Crystal & Space group & Case & Method & Remark & top zone-centre optical mode [1/cm] \\
\hline
RbKInF5 & Pmmm & - & PET-MAD-S 1.6 (machine-learned potential) & without LO-TO splitting & 570 \\
AuS2I & C2221 & - & HSE06+D3 & without LO-TO splitting & 639 \\
AgCu2 & P63/mmc & - & optB88-vdW & without LO-TO splitting & 230 \\
wurtzite CdSe & P63mc & +1% biaxial strain parallel to (10-10) & PET-OMat-S (machine-learned potential) & without LO-TO splitting & 170 \\
BaAl2AgSi & I4mm & - & PET-OMAD-S (machine-learned potential) & without LO-TO splitting & 305 \\
BaIrF6 & R-3m & -1.5% biaxial strain parallel to (11-20) & GGA-PBEsol & without LO-TO splitting & 618 \\
Ti2TaS5Se & P3m1 & at 1.5 GPa & rVV10 & without LO-TO splitting & 381 \\
Ga4NP2As & I-42m & +5.4% [110]/[001] shear strain & HSE & without LO-TO splitting & 565 \\
2H-TaSe2 & P63/mmc & ε_[1-100] = -1.6%, uniaxial & rVV10 & without LO-TO splitting & 252 \\
Ru2PdAl3 & Cmmm & - & SevenNet-l3i5 (machine-learned potential) & without LO-TO splitting & 332 \\
KCaP & P4/nmm & - & GGA-PBEsol & without LO-TO splitting & 267 \\
In3TePS & P3m1 & - & SevenNet-l3i5 (machine-learned potential) & without LO-TO splitting & 155 \\
CrCdInF6 & P312 & - & LDA+U & without LO-TO splitting & 506 \\
Ca2SrBr6 & P-62m & - & HSE & without LO-TO splitting & 170 \\
Cd2HgZnSe4 & P-4m2 & - & GGA-PBEsol & without LO-TO splitting & 204 \\
Ti2CuGe & P4/mmm & -1% biaxial strain parallel to (001) & optPBE-vdW & without LO-TO splitting & 309 \\